Computed values

Compound & Case & Method & Remark & Shortest Hf(adsorbate)-O(surface) bond length [Å] & Shortest hydrogen bond donated by surface O-H groups, H···N distance [Å] & Largest change in d(Hf–N) from the free to the adsorbed molecule [Å] & Largest change in d(C–N) from the free to the adsorbed molecule [Å] \\
\hline
Hf(NMe2)4 adsorbed on AlN(0001), with OH on three in four of the top Al atoms and H2O on the rest & non-dissociative adsorption, θ = 1.00 nm⁻² & r2SCAN+rVV10 & the slab has an unscreened polarization field; the surface is metastable, as it has a lower form; at best metastable, as a reacted form is lower in r2SCAN+rVV10 & 2.41 & 1.78 & 0.079 & 0.016 \\